{"formula": "alpha-aluminium oxide", "case": "Ni at an interstitial site (Ni_i), charge-neutral", "xc": "GGA-PBEsol", "distance from Ni to Al (the 2nd nearest Al) [Å]": 2.22, "stretching force constant between Ni and Al (the 2nd nearest Al) [eV/Å²]": 7.0, "distance from Ni to O (the 3rd nearest O) [Å]": 2.23, "stretching force constant between Ni and O (the 3rd nearest O) [eV/Å²]": 2.2, "distance from Ni to O (the 4th nearest O) [Å]": 2.24, "stretching force constant between Ni and O (the 4th nearest O) [eV/Å²]": 2.0}